hybrid DFT (HSE06) gives O6 Ta2 Ti1 (001) (P4_2/mnm) (13.3 Å thick layer) a work function Φ of 3.5 eV.